DFT results

## tetragonal Pd<sub>7</sub>MnGe<sub>2</sub> (I4/mmm, no. 139), (100) surface
r²SCAN results
specific surface energy: 1.4 J m-2